Simulation summary

crystal & system & functional & remark & core-level Mg 2p3/2 binding-energy shift (relative to Mg bonded to 10 C in gaseous MgCp2, after adding the adsorbate-free surface's work function) [eV] \\
\hline
(111) face of TiN with NH filling all positions of the missing next nitrogen layer & Mg atom (in C5H5Mg; bonded to 5 C, and to 3 N of the surface) of the adsorbed product of the step N-H* + MgCp2 → N-Mg(C5H5)* + CpH, coverage 1.08 × 10¹⁴ cm⁻² & RPBE ΔSCF on r²SCAN+rVV10 geometries & not checked against measurements; an idealized termination; the product may have lower forms & -3.75 \\